crystal & symmetry & case & experiment & functional & result \\
\hline
anti-Ruddlesden–Popper Ca4As2O & - & - & - & r²SCAN+rVV10 & density 3.46 g/cm³; energy above competing phases -54 meV/atom; cohesive energy 4.53 eV/atom \\
Mn3Cr2Si3O12 & Ia-3d, #230 & - & - & r²SCAN+U & density 4.43 g/cm³; energy above competing phases 14 meV/atom \\
GaVO4 & C2/m & - & - & r²SCAN+U & density 4.36 g/cm³; energy above competing phases 16 meV/atom \\
bismuth zinc vanadium oxide BiZn2VO6 & P-1, #2 & - & - & r²SCAN+rVV10 & density 6.32 g/cm³; energy above competing phases 10 meV/atom; cohesive energy 4.73 eV/atom \\
CaLaCrVO6 & Pc & - & - & DFT (r2SCAN) & density 5.57 g/cm³; energy above competing phases 16 meV/atom; cohesive energy 6.21 eV/atom \\
bcc chromium & - & spin polarization neglected & Cr (Im-3m): density 7.19 g/cm³ (wrought metal); Cr (bcc, Im-3m): cohesive energy 95 kcal/mol, or 4.12 eV per atom (heat of sublimation) & DFT (r2SCAN) & density 7.62 g/cm³; cohesive energy 3.21 eV/atom; states at Fermi level 0.583 per eV per atom \\
tin molybdenum oxide SnMoO2 & C2/m, #12 & - & - & DFT (r2SCAN) & density 6.99 g/cm³ \\
SrSb3O6 & R-3, #148 & - & - & DFT (r2SCAN) & density 6.03 g/cm³; energy above competing phases 265 meV/atom; cohesive energy 4.26 eV/atom; states at Fermi level 0.22 per eV per atom \\
titanium vanadium germanide Ti3V2Ge3 & P63/mcm, #193 & - & - & DFT (PBEsol) & density 6.54 g/cm³; energy above competing phases -20 meV/atom; states at Fermi level 0.81 per eV per atom \\
zirconium bismuth hydride ZrBi2H & R3m, #160 & - & - & optB86b-vdW & density 9.48 g/cm³; energy above competing phases 19 meV/atom; states at Fermi level 0.37 per eV per atom \\
neodymium platinum boride NdPt2B & P6222, #180 & - & - & DFT (r2SCAN) & density 13.20 g/cm³; energy above competing phases -59 meV/atom; states at Fermi level 0.25 per eV per atom \\
intermetallic MnCo2Al4 & R-3m, #166 & - & - & DFT (r2SCAN) & density 5.05 g/cm³; energy above competing phases 22 meV/atom; cohesive energy 4.27 eV/atom; states at Fermi level 0.33 per eV per atom \\
zirconium titanium oxide Zr2TiO6 & Pbcn, #60 & - & - & DFT (r2SCAN) & density 5.51 g/cm³; energy above competing phases 15 meV/atom; cohesive energy 7.25 eV/atom \\
indium aluminum nitride In2AlN3 & Cmc21, #36 & - & - & DFT (PBEsol) & density 6.10 g/cm³; energy above competing phases 14 meV/atom \\
intermetallic Mg3Ag & P63/mmc, #194 & - & - & DFT (r2SCAN) & density 3.79 g/cm³; energy above competing phases 20 meV/atom; cohesive energy 2.11 eV/atom; states at Fermi level 0.29 per eV per atom \\
niobium nitride Nb3N2 & R-3c, #167 & - & - & rev-vdW-DF2 & density 8.22 g/cm³; energy above competing phases 21 meV/atom; states at Fermi level 0.54 per eV per atom \\